Calculated properties

Crystal	Space group	System	Method	Remark	Result
zincblende AlP	F-43m	-	DFT (PBEsol)	-	hole effective mass (harmonic mean over directions) 0.340 m_e; Hill-averaged shear modulus GH 45.83 GPa; Hill-averaged Young's modulus 117.0 GPa; c11 128.2 GPa; c12 66.44 GPa; c44 59.72 GPa
lead bromide (PbBr2)	Pnma	sheet, 3 layers	rev-vdW-DF2	doubtful	hole effective mass (harmonic mean over directions) 1.204 m_e
magnesium cadmium zinc oxide (MgCdZn2O4)	Amm2	-	DFT-LDA	-	hole effective mass (harmonic mean over directions) 0.452 m_e; ΔH_mix relative to MgZnO2 (Cmmm) and CdZnO2 (Cmmm) 14.11 meV atom⁻¹
InGaAl2O6	R3	-	DFT (PBEsol)	doubtful	hole effective mass (harmonic mean over directions) 1.666 m_e